DFT results

Calculations on Sr$_{2}$Ag$_{4}$SnGe$_{3}$ in P$\bar{4}$m2, No. 115 with HSE06 hybrid DFT yield a calculated band gap of 0.00 eV.
Calculations on KAg$_{2}$BiCl$_{6}$ in R3, No. 146 with HSE06 hybrid DFT yield a calculated band gap of 3.95 eV.
With r2SCAN+rVV10, we obtain for Nb$_{3}$MoSe$_{8}$ in Pm, No. 6 a calculated band gap of 0.00 eV.
Calculations on Sc$_{3}$BSe$_{6}$ in Cmc2$_{1}$, No. 36 with HSE06 hybrid DFT yield a calculated band gap of 1.91 eV.
Calculations on Sb2Po2S in R-3m with HSE06 hybrid DFT yield a calculated band gap of 0.00 eV.
With HSE06 hybrid DFT, we obtain for Na2PaSnTe4 in P2/m a calculated band gap of 1.02 eV.
Calculations on C15H13NiS4 in P-1 with r2SCAN+rVV10 yield a calculated band gap of 0.76 eV.
With HSE06 hybrid DFT, we obtain for Ba$_{2}$N$_{2}$F in C2/c, No. 15 a calculated band gap of 0.00 eV.
With HSE06 hybrid DFT, we obtain for SrNi$_{3}$Pd$_{4}$O$_{12}$ in Im$\bar{3}$, No. 204 a calculated band gap of 0.39 eV.
Calculations on Ag$_{2}$SnF$_{8}$ in C2/m, No. 12 with r2SCAN meta-GGA yield a calculated band gap of 0.81 eV.
Calculations on Pd$_{2}$AuSb in Fm$\bar{3}$m, No. 225 with r2SCAN meta-GGA yield a calculated band gap of 0.00 eV.
Calculations on Tl2AgI3 in R-3 with HSE06 hybrid DFT yield a calculated band gap of 3.08 eV.
Calculations on Ba4SrAu2O8 in I4/mmm with HSE06 hybrid DFT yield a calculated band gap of 2.80 eV.
With HSE06 hybrid DFT, we obtain for C$_{14}$H$_{19}$NO$_{4}$ in P$\bar{1}$, No. 2 a calculated band gap of 4.62 eV.
Calculations on Pd3Sn2Ge in P21/m with HSE06 hybrid DFT yield a calculated band gap of 0.00 eV.
Calculations on Li$_{4}$CoCr$_{3}$O$_{8}$ in P2/m, No. 10 with HSE06 hybrid DFT yield a calculated band gap of 3.92 eV.
With r2SCAN+rVV10, we obtain for K2PoCl8 in C2/m a calculated band gap of 3.24 eV.
Calculations on C$_{3}$H$_{10}$NO$_{3}$P in P2$_{1}$, No. 4 with r2SCAN+rVV10 yield a calculated band gap of 6.27 eV.
Calculations on LiWO$_{3}$ in C2/m, No. 12 with HSE06 hybrid DFT yield a calculated band gap of 2.24 eV.
With r2SCAN+rVV10, we obtain for Sn$_{6}$As$_{2}$TeS$_{3}$ in C2/m, No. 12 a calculated band gap of 0.00 eV.
Calculations on Ba$_{3}$AlSb$_{3}$ in Cmce, No. 64 with HSE06 hybrid DFT yield a calculated band gap of 0.98 eV.
Calculations on Hf$_{3}$TiC$_{4}$ in Cmmm, No. 65 with r2SCAN meta-GGA yield a calculated band gap of 0.00 eV.
With HSE06 hybrid DFT, we obtain for laurionite-type lead hydroxide bromide a calculated band gap of 4.11 eV.
Calculations on MgInAlO4 in P4122 with r2SCAN meta-GGA yield a calculated band gap of 3.13 eV.